Compound	Symmetry	Functional	Lowest optical phonon at the zone centre (negative if imaginary) [cm⁻¹]
intermetallic Ta5Mo	P-3m1	DFT-PBEsol	106.3